DFT results

compound & symmetry & case & method & result \\
\hline
orthorhombic CrMn$_3$Ni$_2$ & Amm2 & +0.8% (001) biaxial strain & PET-OMAD-S (machine-learned potential) & energy relative to the unstrained cell 1.478 meV/atom; mean in-plane stress, positive in tension 2.841 GPa \\
monoclinic Ba$_2$LaNbO$_6$ & C2/m & under +3% shear between [010] and [100] & r2SCAN & energy relative to the unstrained cell 1.379 meV/atom; shear stress 0.997 GPa \\
Al7P6Sb & Cm & +1.5% uniaxial strain along [010], other dimensions held & PET-OMat-S (machine-learned potential) & energy relative to the unstrained cell 1.950 meV/atom; uniaxial stress, positive in tension 1.894 GPa \\
monoclinic HfS$_8$Sn$_2$Ti & C2/m & ε$_{biax}$ = +3.6% in the (001) plane, all other strains zero & PBEsol & energy relative to the unstrained cell 16.04 meV/atom; mean in-plane stress, positive in tension 3.111 GPa \\